According to RPBE-D3//r2SCAN+rVV10, SiHCl₃ on a Si(100)-(2×1) slab whose dimer atoms each carry one F (coverage 0.85 per nm², intact) (remark: not checked against measurements; at best metastable, as a reacted form is lower in r2SCAN+rVV10) has an electronic adsorption energy ΔE_ads, exothermic negative of -0.22 eV.